{"formula": "Si(100)-(2×1):F with one F per dimer Si atom", "case": "one impact of a neutral 15 eV Ar atom, incident along the normal, on a line that passes 1.31 Å from Si 2.5 Å below the top and 0.63 Å from Si 3.9 Å below the top, slab at 0 K, depths below the host's highest atom, negative above it", "xc": "r2SCAN molecular dynamics", "remark": "one trajectory, not a mean", "projectile KE after 48.8 fs [eV]": 12.06, "projectile KE after 57.7 fs [eV]": 9.11, "projectile KE after 68.5 fs [eV]": 5.29, "projectile KE after 82.6 fs [eV]": 3.36, "projectile KE after 157.6 fs [eV]": 2.63, "projectile KE after 211.6 fs [eV]": 3.08}
{"formula": "clean W(110) surface", "case": "one impact of a neutral 25 eV Ar atom, normal incidence, aimed 0.1 Å from the center of the widest gap in the top layer, impact parameters 1.57 and 1.73 Å to two top-layer W atoms, slab temperature 0 K, depth measured from the topmost host atom (negative above it)", "xc": "r2SCAN molecular dynamics", "remark": "one trajectory, not a mean", "projectile KE after 57.6 fs [eV]": 1.22, "projectile KE after 76.3 fs [eV]": 3.69, "projectile KE after 90.8 fs [eV]": 4.59, "projectile KE after 117.9 fs [eV]": 4.86, "projectile KE after 131.3 fs [eV]": 4.84}